| Crystal | Space group | Case | Functional | Remark | Result | measured |
|---|---|---|---|---|---|---|
| YZnSbO | P4/nmm | V_Y^{×} defect, supercell of 32 atoms | HSE | - | calculated largest gap near E_F 0.874 eV; calculated occupied-unoccupied gap 0.000 eV | - |
| MoCoGe4 | Pmc21 | - | r²SCAN | - | unit-cell parameter a 3.455 Å; cell length b 8.090 Å; length of lattice vector c 6.354 Å | - |
| PdNi4(110) surface | I4/m | film thickness 4.0 Å | GGA-PBEsol | - | vacuum work function 4.60 eV | - |
| Ga3AlAs3Sb(11-20) surface | R3m | film thickness 6.1 Å | r²SCAN | - | conduction band minimum below the vacuum level 4.78 eV | - |
| NbTi2Te2Se4 | C2/m | - | optB88-vdW | - | electronic density of states near the Fermi level (within about 0.4 eV) 0.533 states/eV per atom | - |
| tetragonal perovskite KNbO3 | - | Mo_Nb defect, 1-in-6 replacement | GGA-PBEsol | - | substitution energy 2.65 eV | - |
| LaHf2Ir2 | I4/mmm | - | r²SCAN | - | electronic density of states near the Fermi level (within about 0.4 eV) 0.774 states/eV per atom | - |
| MnAl6 | Cmcm | Ge substituting for Mn, 1 in 6 | PET-OMat-S (machine-learned potential) | - | substitution energy 2.55 eV | - |
| TiNbMo2N4(11-20) surface | P-6m2 | film thickness 4.3 Å | GGA-PBEsol | - | γ_surf 2.87 J/m^2 | - |
| Li4MoO5 | P-1 | H_O defect (site 2 of 5), 1-in-20 replacement | BEEF-vdW | doubtful: differences from other cells or methods may come from unequal k-meshes, smearings or other settings | largest atomic spin magnetic moment 0.755 μB | - |
| Rb2RuCl5Br(100) surface | I4mm | film thickness 10.6 Å | GGA-PBEsol | - | calculated VBM–CBM gap 0.00 eV | - |
| CaRu2CP(100) surface | Cmcm | film thickness 5.7 Å | GGA-PBEsol | - | γ_surf 1.89 J/m^2 | - |
| MnIn2SnO6 | R3 | H_i^{×} defect, supercell size: 40 atoms, reference: pure elements | GGA-PBEsol | - | formation energy 0.70 eV | - |
| SrCuO4 | P-1 | - | EV93 | doubtful | m_e* 1.87 m₀ | - |
| TaW2SnS8 | Imm2 | F_i^{×} defect, supercell of 24 atoms | r2SCAN+rVV10 | doubtful: the cells may differ in a second way, such as a distortion that only some of them made, so their differences needn't come from the stated change | electronic density of states near the Fermi level (within about 0.4 eV) 0.094 states/eV per atom | - |
| Tl3In2I5(100) surface | C2/m | film thickness 14.0 Å | HSE | doubtful: the cells may differ in a second way, such as a distortion that only some of them made, so their differences needn't come from the stated change | E_vac − E_VBM 5.74 eV | - |
| Y4FeGe8 | Pmm2 | - | GGA-PBEsol | - | electronic density of states near the Fermi level (within about 0.4 eV) 0.561 states/eV per atom; spin polarization near the Fermi level -9.04 %; largest atomic spin magnetic moment 0.687 μB | - |
| monoclinic GaTe | - | 2D form, 2 ML | rev-vdW-DF2 | - | E_vac − E_VBM 5.14 eV | GaTe (C2/m): ionisation energy 4.95 eV |
| Ga2Al6N5P3 | Cm | Sn_P defect (site 1 of 3), 1-in-9 replacement | r2SCAN-L | - | electronic density of states near the Fermi level (within about 0.4 eV) 0.118 states/eV per atom | - |
| Zr2TiN(010) surface | Immm | film thickness 8.1 Å | PBEsol+DMFT | - | largest long-lived d-shell local moment in the paramagnetic state 0.170 μB; maximum equal-time d-shell moment 1.608 μB; ratio of the quasiparticle effective mass to the band mass 1.085 | - |
| TiTe | P4/nmm | C_i^{×} defect, supercell of 32 atoms | rVV10 | - | electronic density of states near the Fermi level (within about 0.4 eV) 0.802 states/eV per atom | - |
| Fr2TaOCl5(100) surface | I4mm | film thickness 14.2 Å | HISS | - | E_vac − E_VBM 8.17 eV | - |
| YSc2Pd4Zn(11-20) surface | R-3m | film thickness 9.1 Å | PET-OMAD-S (machine-learned potential) | - | γ_surf 1.20 J/m^2 | - |
| SrZnC2N4 | P21/m | S_N defect (site 2 of 3), 1-in-16 replacement | r²SCAN | - | cell spin magnetic moment 1 μB; largest atomic spin magnetic moment 0.188 μB | - |